Computed values

1. Li2ClBr [P4/mmm, #123]: PBE lattice parameter a 3.781 Å, c-axis length 5.327 Å, mass per unit volume 2.818 g/cm^3, ⟨dNN⟩ 2.664 Å, minimum distance between any two atoms 2.664 Å
2. Na2CdPb [F-43m], Sn substituting for Cd, 1 in 8: r2SCAN lattice parameter a 7.405 Å, average distance from the dopant site to its 8 nearest neighbors 3.277 Å, change in average atomic volume 1.593 %
3. Sc3In2N5 [R-3m]: PBE lattice parameter a 3.267 Å, c-axis length 39.38 Å
4. Sc5InN6 [C2/m]: PBE lattice parameter a 16.65 Å, lattice constant b 3.219 Å, c-axis length 5.565 Å, mass per unit volume 4.997 g/cm^3, ⟨dNN⟩ 2.240 Å, angle between the a and c axes of the conventional cell 109.3 deg
5. Sn3Si5 [R3m, #160], P replacing Si (site 4 of 5), doped at 1 in 20, biaxially strained by +1.6% in the (0001) plane: LDA lattice parameter a 4.182 Å, c-axis length 39.76 Å, average distance from the dopant site to its 4 nearest neighbors 2.462 Å, change in average atomic volume -0.596 %
6. Zr2Sn2S5Se3 [Cm], Cl substituting for S (site 2 of 3), 1 in 10: r2SCAN lattice parameter a 13.16 Å, lattice constant b 7.596 Å, c-axis length 7.424 Å, average distance from the dopant site to its 3 nearest neighbors 2.801 Å, change in average atomic volume 1.594 %
7. LaYAl2O6 [R32], Hf substituting for La, 1 in 4: PBE lattice parameter a 5.333 Å, c-axis length 12.94 Å, average distance from the dopant site to its 3 nearest neighbors 2.170 Å, change in average atomic volume -1.544 %
8. Al2GaPAs2 [P3m1, #156], Ge replacing As (next to 4 Al), site fraction 1/8: PBEsol lattice parameter a 3.949 Å, c-axis length 9.798 Å, average distance from the dopant site to its 4 nearest neighbors 2.450 Å, change in average atomic volume 0.316 %
9. HgCdSSe [P3m1, #156]: r2SCAN lattice parameter a 4.274 Å, c-axis length 6.965 Å, mass per unit volume 6.391 g/cm^3, ⟨dNN⟩ 2.585 Å, minimum distance between any two atoms 2.554 Å
10. PbSe [Cmcm, #63]: rev-vdW-DF2 lattice parameter a 4.280 Å, lattice constant b 11.99 Å, c-axis length 4.473 Å, mass per unit volume 8.278 g/cm^3, ⟨dNN⟩ 2.847 Å, mean interlayer d-spacing 5.996 Å; vs experiment: PbSe (cubic, Fm-3m): density = 8.15 g/cm³
11. GeSi2 [C2/m, #12]: PBEsol lattice parameter a 12.92 Å, lattice constant b 3.908 Å, c-axis length 5.510 Å, mass per unit volume 3.398 g/cm^3, ⟨dNN⟩ 2.368 Å, angle between the a and c axes of the conventional cell 115.2 deg
12. K3Au3Sb2 [R-3m], Cd substituting for Au, 1 in 12: PBE lattice parameter a 6.337 Å, c-axis length 21.91 Å, average distance from the dopant site to its 2 nearest neighbors 2.798 Å, change in average atomic volume 0.243 %
13. TaNbC2 [C2/m]: PBE lattice parameter a 13.79 Å, lattice constant b 3.167 Å, c-axis length 6.340 Å, mass per unit volume 11.01 g/cm^3, ⟨dNN⟩ 2.229 Å, angle between the a and c axes of the conventional cell 103.3 deg
14. Ga3As2Sb [P3m1, #156], Se replacing Sb, site fraction 1/4: PBEsol lattice parameter a 4.134 Å, c-axis length 10.05 Å, average distance from the dopant site to its 4 nearest neighbors 2.581 Å, change in average atomic volume -0.395 %
15. LuSi2TaO8 [I-4, #82]: PBE lattice parameter a 4.743 Å, c-axis length 10.60 Å
16. NiPt3Si4 [Pm, #6], Al replacing Si (next to 2 Ni and 4 Pt), site fraction 1/16: PBEsol lattice parameter a 5.443 Å, lattice constant b 3.541 Å, c-axis length 5.884 Å, average distance from the dopant site to its 6 nearest neighbors 2.517 Å, change in average atomic volume 0.252 %
17. Ge5C3 [Cm, #8], As replacing C (site 2 of 3), with 11.1% arsenic: PBEsol lattice parameter a 11.03 Å, lattice constant b 3.423 Å, c-axis length 6.495 Å, average nearest-neighbor distance at the doped site 2.023 Å, change in average atomic volume 5.602 %
18. Zn6S2Se3Te [P3m1, #156], P replacing Se (site 1 of 3), site fraction 1/9: r2SCAN lattice parameter a 3.967 Å, c-axis length 19.71 Å, average distance from the dopant site to its 4 nearest neighbors 2.296 Å, change in average atomic volume -0.889 %
19. HfCaO2F2 [R3m, #160]: LDA lattice parameter a 3.657 Å, c-axis length 18.04 Å, mass per unit volume 6.877 g/cm^3, ⟨dNN⟩ 2.123 Å, minimum distance between any two atoms 1.948 Å
20. rocksalt AlN: PBE lattice parameter a 4.069 Å; vs experiment: a = 4.04 Å (rocksalt)
21. Ta2ScYO8 [P2, #3], F replacing O (next to 1 Ta), site fraction 1/16: PBE lattice parameter a 4.959 Å, lattice constant b 5.763 Å, c-axis length 5.321 Å, average nearest-neighbor distance at the doped site 2.206 Å, change in average atomic volume 0.927 %
22. Pd5Ti3 [P4/mmm, #123], Sc replacing Ti (next to 10 Pd and 4 Ti), site fraction 1/12: PBEsol lattice parameter a 3.266 Å, c-axis length 11.39 Å, average distance from the dopant site to its 14 nearest neighbors 2.921 Å, change in average atomic volume 0.836 %
23. B2 GaNi, Si replacing Ga, site fraction 1/16: PBE lattice parameter a 2.913 Å, average distance from the dopant site to its 8 nearest neighbors 2.424 Å, change in average atomic volume -0.547 %
24. ZnMg5O6 [P2/m, #10]: PBE lattice parameter a 5.219 Å, lattice constant b 3.016 Å, c-axis length 7.381 Å